Simulation summary

Compound  Symmetry  System  Functional  Remark  Result
monoclinic Mo2 S10 Ta2 W1  Cm  isolated sheet, 2-layer-thick film  r2SCAN+D3(BJ)  -  density of states within about 0.2 eV of the Fermi level 0.321 states/eV per atom
tetragonal In1 Ni1 Y2  P4/mmm  (110) surface plane, 7.2 Å slab  DFT-PBEsol  -  density of states within about 0.2 eV of the Fermi level 0.857 states/eV per atom
tetragonal Ga2 Nb1 Ta2  P4/mbm  (100) surface plane, 6.8 Å slab  DFT (LDA)  -  density of states within about 0.2 eV of the Fermi level 0.841 states/eV per atom
Ca1 Cu1 P2  -  film with its surfaces parallel to the (100) planes, film thickness ~10 Å, plane indexed on the ordered lattice, La replacing the outermost Ca atoms  DFT-PBEsol  -  density of states within about 0.2 eV of the Fermi level 0.402 states/eV per atom; spin polarisation near the Fermi level 11.92 %; largest spin moment on one atom 0.053 μB
Cr3Rh7  C2/m  (100) surface, 13.2 Å film  vdW-DF-cx  not the ground state  density of states within about 0.2 eV of the Fermi level 1.238 states/eV per atom; spin polarisation near the Fermi level 32.51 %; largest spin moment on one atom 2.863 μB
tetragonal Cu1 Ir2 Sc3  P4/mmm  -  HSE03+SOC  -  density of states within about 0.2 eV of the Fermi level 0.382 states/eV per atom
hexagonal Rh1 Ru5  P-6m2  (11-20) surface plane, 5.4 Å slab  DFT-PBEsol  -  density of states within about 0.2 eV of the Fermi level 1.469 states/eV per atom
tetragonal Sc5 Si1 Te4  I4/m  (100) surface plane, 18.2 Å slab  DFT (r2SCAN)  -  density of states within about 0.2 eV of the Fermi level 0.522 states/eV per atom